{"compound": "KLaZrO4 (potassium lanthanum zirconium oxide)", "space_group": "P4/nmm", "method": "r²SCAN+rVV10", "volume [Å³ per atom]": 15.8}
{"compound": "Ba24Sr7PbO32 (barium strontium lead oxide)", "space_group": "R3m", "method": "r²SCAN0", "volume [Å³ per atom]": 20.2}
{"compound": "TiTa2Se4", "space_group": "C2/m", "method": "r2SCAN", "shear modulus [GPa]": 54, "Young's modulus [GPa]": 136}
{"compound": "Hg2TeS", "space_group": "Cm", "method": "r²SCAN+rVV10", "volume [Å³ per atom]": 29.9}
{"compound": "BiSb3Te6", "space_group": "R-3m", "method": "r²SCAN+rVV10", "density [g/cm³]": 6.66, "energy above competing phases [meV/atom]": 0, "cohesive energy [eV/atom]": 2.76}
{"compound": "V2Mn4Al3", "space_group": "P-3m1", "method": "r2SCAN", "bulk modulus [GPa]": 103}
{"compound": "Ti5N4 (titanium nitride)", "space_group": "P-3m1", "system": "(10-13)-oriented surface", "method": "r2SCAN", "work function [eV]": 3.24}
{"compound": "Sc3Ti5N8 (scandium titanium nitride)", "space_group": "R-3m", "method": "r²SCAN+rVV10", "net magnetic moment [μB per atom]": 0.00}
{"compound": "Fe8Al intermetallic", "space_group": "R-3", "system": "(02-21)-oriented surface", "method": "r2SCAN", "work function [eV]": 3.99}
{"compound": "ScTi intermetallic", "space_group": "Pbcm", "method": "r²SCAN+rVV10", "bulk modulus [GPa]": 68}
{"compound": "HfZrIr intermetallic", "space_group": "Pnma", "system": "(001)-oriented surface", "method": "r2SCAN", "remark": "on (001), with the saddle 0.88 eV below the gas", "barrier to splitting gaseous H2O in r2SCAN [eV]": 0.00}
{"compound": "La9Al5S21 (lanthanum aluminum sulfide)", "space_group": "P63", "method": "HSE06", "calculated band gap [eV]": 3.29}
{"compound": "NdSbSe", "space_group": "Pnma", "method": "r2SCAN", "bulk modulus [GPa]": 70}
{"compound": "YIn2Se4 (yttrium indium selenide)", "space_group": "R-3m", "method": "rev-vdW-DF2", "formation energy [eV per atom]": -0.92}
{"compound": "NiIn8As7S32", "space_group": "C2", "method": "r²SCANh", "remark": "the magnetic order is undecided", "largest atomic moment [μB]": 0.58, "magnetisation [T]": 0.01}
{"compound": "Cu2HfSn intermetallic", "space_group": "P63/mmc", "system": "(10-11)-oriented surface", "method": "r2SCAN", "work function [eV]": 4.22}
{"compound": "Hf5Se (hafnium selenide)", "space_group": "P-1", "system": "spin-unpolarized", "method": "r2SCAN", "density [g/cm³]": 12.68, "cohesive energy [eV/atom]": 5.94, "states at Fermi level [per eV per atom]": 0.858}
{"compound": "La6Rh3Au intermetallic", "space_group": "Amm2", "system": "(001)-oriented surface", "method": "r2SCAN", "surface energy [J/m²]": 0.70}
{"compound": "scheelite lutetium vanadate", "method": "the study of doping limits (r²SCAN, against HSE06's band edges)", "p-type doping limit above the valence-band top [eV]": 1.23, "n-type doping limit below the conduction-band bottom [eV]": -0.39}
{"compound": "Te2O3F2", "space_group": "P-1", "method": "G0W0 with the Bethe-Salpeter equation (from r²SCAN)", "energy of the lowest direct exciton by G0W0 and the Bethe-Salpeter equation [eV]": 4.86, "calculated binding energy of the exciton that the optical gap counts [eV]": 0.68}
{"compound": "Ni4GeSi3", "space_group": "P21/m", "system": "interstitial Al", "method": "r2SCAN", "remark": "with one Ni atom pushed out of its site", "voltage for one added Al atom [V]": -0.55, "volume that one added Al atom takes up [Å³]": 19.6}
{"compound": "NiZr2Te4 (nickel zirconium telluride)", "space_group": "P-3m1", "method": "r²SCAN+rVV10", "remark": "the magnetic order is undecided", "net magnetic moment [μB per atom]": 0.01}
{"compound": "calcium zinc oxysulfide (CaZnOS)", "space_group": "P63mc", "system": "N atom occupying a S lattice site", "method": "r²SCAN, against HSE06's band edges", "defect's donor level, below the conduction-band bottom [eV]": 3.85, "defect's acceptor level, above the valence-band top [eV]": 1.11, "defect's deepest level, from the nearer band edge [eV]": 1.11, "peak of the defect's emission [eV]": 1.79, "defect's classical barrier to capture [eV]": 0.70}
{"compound": "ZrSnO4", "space_group": "Cmmm", "method": "r2SCAN", "volume [Å³ per atom]": 12.5}
{"compound": "Ag4CdGe2S7", "space_group": "Cc", "method": "HSE06 with spin-orbit coupling where it matters, at 300 K", "density-of-states mass of the holes in HSE06 [mₑ]": 2.88}
{"compound": "Na4GaTiGe2O8(PO4)", "space_group": "Cc", "method": "r2SCAN", "formation energy [eV per atom]": -2.26}
{"compound": "HgAu2SnSeS3", "space_group": "Cm", "method": "HSE06 with spin-orbit coupling where it matters, at 300 K", "density-of-states mass of the holes in HSE06 [mₑ]": 1.12}
{"compound": "fluorite-type AuGa2", "method": "r2SCAN", "net magnetic moment [μB per atom]": 0.00}
{"compound": "K2MgBr4 (potassium magnesium bromide)", "space_group": "I4/mmm", "method": "HSE06", "calculated band gap [eV]": 5.02}
{"compound": "ScSb3Se6", "space_group": "P21/m", "method": "G0W0 from r²SCAN (with r²SCAN's spin-orbit coupling added)", "calculated least direct gap by G0W0 with spin-orbit coupling [eV]": 0.89, "calculated excess of the least direct gap over the band gap by G0W0 with spin-orbit coupling [eV]": 0.00}
{"compound": "DyRhH2 (dysprosium rhodium hydride)", "space_group": "P4/mmm", "method": "r2SCAN", "shear modulus [GPa]": 42, "Young's modulus [GPa]": 113}
{"compound": "Sr4MnTi3O12 (strontium manganese titanium oxide)", "space_group": "Im-3m", "method": "HSE06", "calculated band gap [eV]": 3.09}